Q: What does DFT (r2SCAN) give for TcMn$_{2}$B (I-4)?
A: The rigidity modulus is 107 GPa and the Young's modulus is 263 GPa.